First-principles data

formula & symmetry & system & theory & calculated VBM–CBM gap [eV] \\
\hline
Cu$_{2}$PaSi$_{2}$ & I4/mmm & - & r²SCAN & 0.00 \\
Cs5BC5 & C2221 & no spin & r2SCAN+rVV10 & 0.00 \\
Al$_{4}$Cl$_{3}$PS$_{3}$ & R$\bar{3}$m & - & HSE06 & 3.15 \\
As$_{2}$OSr$_{4}$ & I4/mmm & - & G0W0 with spin-orbit coupling & 2.34 \\
Rh$_{2}$Sb$_{2}$SnZr & P$\bar{4}$2m & - & HSE06 & 0.00 \\
CaHf$_{2}$O$_{6}$Sr & P4$_{2}$mc & - & r2SCAN+rVV10 & 4.75 \\
Cs$_{2}$CuP$_{2}$Y & P$\bar{4}$m2 & - & HSE06 & 1.90 \\
Pb8Ti15TcO39N & Cm & - & r2SCANh & 2.03 \\